DFT results

KB6 (111) (Pm-3m) / RPBE / DFT-RPBE adsorption energy E_ads of N -0.83 eV
Mg8Ni7Ru2Rh7In8 (100) (P-4m2) / RPBE / DFT-RPBE adsorption energy E_ads of N 0.00 eV / DFT-RPBE adsorption energy E_ads of O -0.33 eV / RPBE adsorption energy difference E_ads(N) − E_ads(O) 0.34 eV
ScZr4N5 (I4/m) / RPBE / DFT-RPBE adsorption energy E_ads of N 0.89 eV